Calculated properties

Task: estimate the DFT (PBEsol) result for InTeS [#14].
Answer: optical reflectivity at a wavelength of 589 nm 38.10 %, refractive index at 589 nm 2.556, extinction coefficient k at 589 nm 1.968, refractive index at 193 nm 1.522 and extinction coefficient k at 193 nm 2.210

Q: What does DFT (PBEsol) give for Ti2NbMn3 [P4/mmm] (-2.25% uniaxial strain along [001])?
A: The optical reflectivity at a wavelength of 589 nm is 62.41 %, the refractive index at 193 nm is 0.737 and the extinction coefficient k at 193 nm is 2.679.

Q: What does HSE06+BSE give for YLuAl2O6 [P-3m1]?
A: The optical reflectivity at a wavelength of 589 nm is 10.10 % and the refractive index at 589 nm is 1.932.

Q: What does DFT (PBEsol) give for Au4Hf2Se5S [#6]?
A: The optical reflectivity at a wavelength of 589 nm is 42.24 %, the refractive index at 589 nm is 3.691, the refractive index at 193 nm is 1.793 and the extinction coefficient k at 193 nm is 1.695.

Q: What does DFT (PBEsol) give for AgCuCl6 [#148] (at 4.5 GPa)?
A: The optical reflectivity at a wavelength of 589 nm is 55.56 %, the refractive index at 589 nm is 1.293, the extinction coefficient k at 589 nm is 2.526, the refractive index at 193 nm is 2.056 and the extinction coefficient k at 193 nm is 0.335.

Q: What does MVS give for WRu2Ni3Al4 [#99]?
A: The optical reflectivity at a wavelength of 589 nm is 47.77 %, the refractive index at 589 nm is 2.980, the extinction coefficient k at 589 nm is 2.642, the refractive index at 193 nm is 1.812 and the extinction coefficient k at 193 nm is 2.106.

Q: What does OFR2 give for InGaAl8As4Bi6 [#6] (at the lattice parameters of InGaAl8As4Sb6)?
A: The optical reflectivity at a wavelength of 589 nm is 40.53 %, the refractive index at 589 nm is 4.248, the extinction coefficient k at 589 nm is 1.016, the refractive index at 193 nm is 0.913 and the extinction coefficient k at 193 nm is 2.277.

Task: estimate the mBEEF result for AuAgCu6In4 [#156].
Answer: optical reflectivity at a wavelength of 589 nm 65.15 %, refractive index at 589 nm 2.442, extinction coefficient k at 589 nm 4.023, refractive index at 193 nm 1.036 and extinction coefficient k at 193 nm 1.860

Q: What does TASK give for Mg2Ga2O5 [#194] (at the lattice parameters of Mg2In2O5)?
A: The optical reflectivity at a wavelength of 589 nm is 8.343 %, the refractive index at 589 nm is 1.812, the extinction coefficient k at 589 nm is 0.000, the refractive index at 193 nm is 1.844 and the extinction coefficient k at 193 nm is 0.379.

Q: What does DFT (r2SCAN) give for YMn2O6 [#162] (remark: doubtful: two programs disagree under PBEsol)?
A: The optical reflectivity at a wavelength of 589 nm is 18.01 %, the refractive index at 589 nm is 2.465, the extinction coefficient k at 589 nm is 0.139 and the extinction coefficient k at 193 nm is 1.262.

Q: What does HSE06+BSE give for BaCdO2 [#129]?
A: The optical reflectivity at a wavelength of 589 nm is 16.52 % and the refractive index at 589 nm is 2.369.

Task: estimate the DFT (r2SCAN) result for Ba4PbSeI2 [#10] (under biaxial strain of -4.5% in the (001) plane, other dimensions fixed).
Answer: optical reflectivity at a wavelength of 589 nm 22.81 %, refractive index at 589 nm 2.400, extinction coefficient k at 589 nm 0.937, refractive index at 193 nm 1.914 and extinction coefficient k at 193 nm 1.357

Task: estimate the DFT (r2SCAN) result for FeCu3F7 [#65] (remark: doubtful: the cells may be in different spin or electronic states, so their differences needn't come from the stated change).
Answer: optical reflectivity at a wavelength of 589 nm 4.580 %, refractive index at 589 nm 1.430, extinction coefficient k at 589 nm 0.300, refractive index at 193 nm 1.779 and extinction coefficient k at 193 nm 0.424

Task: estimate the LAK result for La2CoNiCu2Si4 [#99].
Answer: optical reflectivity at a wavelength of 589 nm 47.00 %, refractive index at 589 nm 2.446, extinction coefficient k at 589 nm 2.566, refractive index at 193 nm 1.797 and extinction coefficient k at 193 nm 2.114

Task: estimate the DFT (PBEsol) result for CaFe7O12 [Im-3] (remark: not the ground state; doubtful).
Answer: optical reflectivity at a wavelength of 589 nm 37.70 %, extinction coefficient k at 589 nm 1.963 and extinction coefficient k at 193 nm 1.478

Task: estimate the DFT (PBEsol) result for BaAu5Zn [#119].
Answer: optical reflectivity at a wavelength of 589 nm 66.45 %, refractive index at 589 nm 2.238, extinction coefficient k at 589 nm 4.025 and extinction coefficient k at 193 nm 1.544

Task: estimate the DFT (PBEsol) result for Ba2RuCoO6 [#225] (remark: doubtful).
Answer: optical reflectivity at a wavelength of 589 nm 30.75 % and extinction coefficient k at 589 nm 1.394

Q: What does rev-vdW-DF2 give for Al2NP [R3m] (+0.8% biaxial strain in the (10-10) plane)?
A: The optical reflectivity at a wavelength of 589 nm is 24.90 %, the refractive index at 589 nm is 2.982, the extinction coefficient k at 589 nm is 0.163, the refractive index at 193 nm is 2.214 and the extinction coefficient k at 193 nm is 2.136.

Q: What does DFT (PBEsol) give for NbWPd8 [#83]?
A: The optical reflectivity at a wavelength of 589 nm is 63.55 %, the extinction coefficient k at 589 nm is 4.362, the refractive index at 193 nm is 0.889 and the extinction coefficient k at 193 nm is 2.052.

Q: What does r2SCAN+rVV10 give for In3GaAs3Bi [P4/mmm]?
A: The optical reflectivity at a wavelength of 589 nm is 65.36 %, the refractive index at 589 nm is 4.263, the refractive index at 193 nm is 1.127 and the extinction coefficient k at 193 nm is 1.826.

Q: What does DFT (r2SCAN) give for Ca2InGaN2 [#99]?
A: The optical reflectivity at a wavelength of 589 nm is 23.16 %, the refractive index at 589 nm is 2.112, the extinction coefficient k at 589 nm is 1.145, the refractive index at 193 nm is 1.286 and the extinction coefficient k at 193 nm is 1.636.

Q: What does mBEEF give for Ta3C [#63]?
A: The optical reflectivity at a wavelength of 589 nm is 56.25 %, the refractive index at 589 nm is 3.731, the extinction coefficient k at 589 nm is 3.424, the refractive index at 193 nm is 2.202 and the extinction coefficient k at 193 nm is 2.772.

Task: estimate the DFT (r2SCAN) result for BaLaTi2N5 [#123] (+1.5% axial strain in the [001] direction).
Answer: optical reflectivity at a wavelength of 589 nm 21.28 %, refractive index at 589 nm 2.540, extinction coefficient k at 589 nm 0.612, refractive index at 193 nm 1.949 and extinction coefficient k at 193 nm 1.267

Task: estimate the DFT (PBEsol) result for V4Mo3Ir [#123].
Answer: optical reflectivity at a wavelength of 589 nm 60.52 % and refractive index at 193 nm 0.858